When a loss peak (mostly the symmetric C-H stretch of CH3 bonded to N) in the infrared difference spectrum (after less before, reacting groups only, field normal to the surface, 20 cm-1 line width) of the step O-H* + (O)2Hf(NEtMe)2* → (O)3Hf(NEtMe)* + HNEtMe (earlier: Hf(NEtMe)4 binds at O-H and loses NEtMe as HNEtMe, then the grafted group loses NEtMe as HNEtMe to another O-H) on amorphous SiO2 surface with 4.1 OH groups per nm² (slab model with a cell area of 1.5 nm²) is calculated with r2SCAN+rVV10 (remark: not checked against measurements; one small patch, and a learned potential made the glass; the product may have lower forms), the magnitude of the negative IR difference peak per cell, as the intensity of one line of equal height is 120 km/mol.